Calculated properties

With AM05, we obtain for V2TiCN2 (space group P3m1) (in the unit cell of TiW2CN2) a density of states N(E) averaged over approximately EF ± 0.2 eV of 0.772 states/eV per atom, a spin polarisation in the vicinity of the Fermi level of -1.21 % and a largest atomic spin magnetic moment of 0.452 Bohr magnetons.
With PBEsol, we obtain for Bi3Eu2 (space group Immm) (remark: doubtful) a density of states N(E) averaged over approximately EF ± 0.2 eV of 2.186 states/eV per atom.
With N12, we obtain for ScAu4Zn3 (space group P4/mmm) a density of states N(E) averaged over approximately EF ± 0.2 eV of 0.354 states/eV per atom.
With r2SCAN+SOC, we obtain for RuPt (space group Pm-3m) (on the lattice of RuAl) a density of states N(E) averaged over approximately EF ± 0.2 eV of 1.242 states/eV per atom and an avg. Fermi velocity vF of 4.166 10⁵ m/s.
With AM05, we obtain for GaZn3Zr2 (space group Pmm2) a density of states N(E) averaged over approximately EF ± 0.2 eV of 0.517 states/eV per atom.
Calculations on MoSi2-type AlCr2 ((110) plane strained biaxially by -1.6%) with PBEsol yield a density of states N(E) averaged over approximately EF ± 0.2 eV of 0.834 states/eV per atom, an avg. Fermi velocity vF of 2.764 10⁵ m/s, a strain energy of 8.096 meV per atom and a half-trace of the in-plane stress tensor (compression negative) of -6.841 GPa.
Calculations on Pd5TiSi4 (space group P4/mmm) with HSE06 yield a density of states N(E) averaged over approximately EF ± 0.2 eV of 0.362 states/eV per atom, a spin polarisation in the vicinity of the Fermi level of -2.20 % and a largest atomic spin magnetic moment of 1.042 Bohr magnetons.
With HSE06, we obtain for PdRhTi4 (space group P4/mmm) (under biaxial strain of -3% in the (001) plane, other dimensions fixed) a density of states N(E) averaged over approximately EF ± 0.2 eV of 0.399 states/eV per atom, a strain energy of 35.47 meV per atom and a half-trace of the in-plane stress tensor (compression negative) of -13.21 GPa.
Calculations on AlZnCuNi (space group P4mm) (in the unit cell of PdCuZnAl) with LDA yield a density of states N(E) averaged over approximately EF ± 0.2 eV of 0.358 states/eV per atom and an avg. Fermi velocity vF of 8.026 10⁵ m/s.
Calculations on CaPdP (space group P63/mmc) with r2SCAN+SOC yield a density of states N(E) averaged over approximately EF ± 0.2 eV of 0.572 states/eV per atom.
Calculations on Sn4S5 (space group I4/m) (+2.4% biaxial strain in the (110) plane, other dimensions held) with LDA yield a density of states N(E) averaged over approximately EF ± 0.2 eV of 0.463 states/eV per atom, a strain energy of 10.90 meV per atom and a half-trace of the in-plane stress tensor (compression negative) of 2.855 GPa.
With OFR2, we obtain for Zr3Ir2PdAl3 (space group P-62m) a density of states N(E) averaged over approximately EF ± 0.2 eV of 0.442 states/eV per atom.
With LDA, we obtain for GeSb2Se2Te2 (space group R-3m) (under biaxial strain of +2% in the (10-10) plane, other dimensions fixed) a density of states N(E) averaged over approximately EF ± 0.2 eV of 0.111 states/eV per atom, a strain energy of 8.580 meV per atom and a half-trace of the in-plane stress tensor (compression negative) of 2.504 GPa.
Calculations on Au2Ba (space group P6/mmm) with r2SCAN+SOC (remark: doubtful) yield a density of states N(E) averaged over approximately EF ± 0.2 eV of 0.390 states/eV per atom and an avg. Fermi velocity vF of 5.585 10⁵ m/s.
Calculations on CuSr6N (space group C2/m) (in the unit cell of Sr6AuN) with r2SCAN+D3(BJ) yield a density of states N(E) averaged over approximately EF ± 0.2 eV of 0.717 states/eV per atom.
With LDA, we obtain for SnAuCu (space group F-43m) a density of states N(E) averaged over approximately EF ± 0.2 eV of 0.327 states/eV per atom, an avg. Fermi velocity vF of 12.38 10⁵ m/s, a polycrystalline shear modulus in the Voigt-Reuss-Hill approximation of 20.87 GPa, a VRH Young's modulus of 59.14 GPa, a c11 of 144.1 GPa and a c12 of 105.9 GPa.
Calculations on LaPd2Ga3 (space group P6/mmm) with LDA (VWN) yield a density of states N(E) averaged over approximately EF ± 0.2 eV of 0.411 states/eV per atom.
Calculations on NbTaHfC2 (space group Imm2) (under biaxial strain of +2% in the (001) plane, other dimensions fixed) with optB88-vdW yield a density of states N(E) averaged over approximately EF ± 0.2 eV of 0.336 states/eV per atom.
Calculations on AgPt7 (space group Fm-3m) (in the unit cell of Pt7Ni) with AM05 (remark: doubtful) yield a density of states N(E) averaged over approximately EF ± 0.2 eV of 1.229 states/eV per atom.
Calculations on rutile VO2 with PBEsol yield a density of states N(E) averaged over approximately EF ± 0.2 eV of 0.502 states/eV per atom, a spin polarisation in the vicinity of the Fermi level of 82.04 % and a largest atomic spin magnetic moment of 0.860 Bohr magnetons.
Calculations on SnCu3 (space group P63/mmc) ((0001) plane strained biaxially by -2%) with WC (remark: doubtful) yield a density of states N(E) averaged over approximately EF ± 0.2 eV of 0.295 states/eV per atom.
With vdW-DF2, we obtain for SbGa2B2P5 (space group R3m) (at 1.5 gigapascals) a density of states N(E) averaged over approximately EF ± 0.2 eV of 0.233 states/eV per atom.
With HSEsol, we obtain for Cr2Ta3 (space group I4/mmm) (in the unit cell of Ta3Mo2) a density of states N(E) averaged over approximately EF ± 0.2 eV of 0.938 states/eV per atom.
With r²SCAN, we obtain for VIr3 (space group Pm-3m) a density of states N(E) averaged over approximately EF ± 0.2 eV of 0.480 states/eV per atom and an avg. Fermi velocity vF of 5.218 10⁵ m/s.
With PBEsol+SOC, we obtain for AgPdRb2F6 (space group Fm-3m) (remark: doubtful: a missing or small moment may come from starting with too little spin, or none) a density of states N(E) averaged over approximately EF ± 0.2 eV of 0.376 states/eV per atom.
With PBEsol, we obtain for ZrHf4 (space group I4/m) (in the unit cell of Sc4Zr) a density of states N(E) averaged over approximately EF ± 0.2 eV of 1.520 states/eV per atom, a directionally averaged bare plasma frequency of 4.981 eV, an intraband plasma frequency ωp (E ∥ ab) of 5.080 eV, a free-carrier plasma energy in the c direction of 4.779 eV, a ⟨ρλ⟩ (orientational average) of 7.911 10⁻¹⁶ Ω m² and an in-plane ρλ product of 7.718 10⁻¹⁶ Ω m².
Calculations on Pt7Ni2 (space group P-31m) with HSE12s yield a density of states N(E) averaged over approximately EF ± 0.2 eV of 0.448 states/eV per atom, a spin polarisation in the vicinity of the Fermi level of -23.39 % and a largest atomic spin magnetic moment of 1.642 Bohr magnetons.
Calculations on MoNbTiSi5 (space group P4/mmm) (in the unit cell of TiNbMoAl5) with HSE06 yield a density of states N(E) averaged over approximately EF ± 0.2 eV of 0.836 states/eV per atom.
With r²SCAN, we obtain for Pt3NiTa6 (space group Amm2) a density of states N(E) averaged over approximately EF ± 0.2 eV of 0.755 states/eV per atom.
Calculations on V2TiS4Se2 (space group P-3m1) with r2SCAN+rVV10 yield a density of states N(E) averaged over approximately EF ± 0.2 eV of 0.360 states/eV per atom, a spin polarisation in the vicinity of the Fermi level of 70.55 %, a polycrystalline shear modulus in the Voigt-Reuss-Hill approximation of 23.11 GPa, a VRH Young's modulus of 58.17 GPa, a c11 of 116.9 GPa and a c12 of 48.25 GPa.
Calculations on Ba2IrO4 (space group I4/mmm) (+1% biaxial strain in the (110) plane, other dimensions held) with HSE06 yield a density of states N(E) averaged over approximately EF ± 0.2 eV of 0.404 states/eV per atom, a strain energy of 2.581 meV per atom and a half-trace of the in-plane stress tensor (compression negative) of 2.573 GPa.
Calculations on Pd5Sn (space group C2/m) (-1.5% biaxial strain in the (010) plane) with HSE12s yield a density of states N(E) averaged over approximately EF ± 0.2 eV of 0.350 states/eV per atom, a strain energy of 3.102 meV per atom and a half-trace of the in-plane stress tensor (compression negative) of -2.464 GPa.